Calculated properties

DFT-PBEsol gives monoclinic PbCdSnTe₃ [Cm, No. 8] an enthalpy of formation of -0.30 eV/atom.
SevenNet-l3i5 (machine-learned potential) gives monoclinic CoPdGe₂ [P2₁, No. 4] an enthalpy of formation of -0.26 eV/atom.
PET-OMAD-S (machine-learned potential) predicts that trigonal Zn₂MgBr₆ [P-3m1, No. 164] has an enthalpy of formation of -0.91 eV/atom.
DFT-PBE predicts that β-cobalt monoaluminide has an enthalpy of formation of -0.52 eV/atom. Measurements on it find a formation enthalpy of -0.585 eV/atom.
r2SCAN+rVV10 gives monoclinic Sn₄S₇Se [Pm, No. 6] (remark: doubtful: it includes the strain energy of another functional's geometry) an enthalpy of formation of -0.57 eV/atom.
DFT-PBE predicts that hexagonal Ag₂InSn [P-6m2, No. 187] has an enthalpy of formation of 0.06 eV/atom.
SevenNet-0 (machine-learned potential) predicts that orthorhombic VCr₂MoN₄ [Pmm2, No. 25] has an enthalpy of formation of -0.57 eV/atom.
DFT-PBEsol gives Pb4Sn2S4TeSe [Amm2] (remark: doubtful: it includes the strain energy of another functional's geometry) an enthalpy of formation of -0.43 eV/atom.
RPBE gives rhombohedral In₂AlGaO₆ [R3, No. 146] (remark: doubtful: it includes the strain energy of another functional's geometry) an enthalpy of formation of -1.76 eV/atom.
DFT-PBE predicts that cubic NaAg₃S₂ [Fd-3m, No. 227] (remark: doubtful: it includes the strain energy of another functional's geometry) has an enthalpy of formation of -0.39 eV/atom.
DFT-PBEsol predicts that Ga3Sb2P5 [R3m] (remark: doubtful: it includes the strain energy of another functional's geometry) has an enthalpy of formation of -0.13 eV/atom.
LAK gives trigonal GeBiGa₃Te₇ [P3m1, No. 156] (remark: doubtful: it includes the strain energy of another functional's geometry) an enthalpy of formation of -0.06 eV/atom.
PBE+D3(BJ) gives InGaNAs [Pmm2] an enthalpy of formation of -0.01 eV/atom.
DFT (LDA) predicts that Ca2In2O5 [I4/mmm] has an enthalpy of formation of -2.05 eV/atom.
DFT-PBEsol gives rhombohedral ScGaSe₂Te [R3m, No. 160] (remark: doubtful: it includes the strain energy of another functional's geometry) an enthalpy of formation of -0.91 eV/atom.
revPBE+D3(BJ) gives CsKCl2 [Cmcm] an enthalpy of formation of -2.14 eV/atom.